Q: What does GGA-PBEsol give for TaRe2Ga intermetallic (P4/mmm)?
A: The cell volume per atom is 15.1 Å³ per atom.

Task: estimate the DD-RSH-CAM result for Sr4Ga6O12S (I-43m).
Answer: calculated band-gap energy 5.34 eV

Q: What does PET-OMat-S (machine-learned potential) give for CsRhS2 (R-3m)?
A: The second-order elastic constant C44 is 29.02 GPa, the Poisson's ratio (Hill) is 0.276, the vL (polycrystal) is 4.319 km s⁻¹, the polycrystalline shear wave velocity is 2.404 km s⁻¹ and the Debye temperature from elastic constants is 281.1 K.

Q: What does LDA give for BaCaSi4 (P6/mmm) (remark: doubtful: it includes the strain energy of another functional's geometry)?
A: The E_f is -0.44 eV/atom.

Q: What does r²SCAN give for AgBC4N4 (P-43m)?
A: The median photon energy hν for optical transitions is 8.196 eV.

Q: What does r²SCAN give for GeSi12C (R3m) (+1.5% biaxial strain in the (0001) plane, other dimensions held)?
A: The density of states within about 0.4 eV of the Fermi energy is 0.043 states/eV per atom, the E(ε) − E(0) is 6.286 meV atom⁻¹ and the mean in-plane normal stress in the tension-positive convention is 3.460 GPa.

Task: estimate the PBEsol+DMFT result for CrAl (Fd-3m) (-1.5% biaxial strain in the (110) plane).
Answer: max. long-lived d moment (PM state) 0.086 Bohr magnetons, instantaneous d-shell moment (maximum over sites) 1.962 Bohr magnetons and effective mass enhancement 1.275

Task: estimate the r²SCANh result for C6H5FN2 (P-1) (at a pressure of 6 GPa).
Answer: calculated band-gap energy 4.06 eV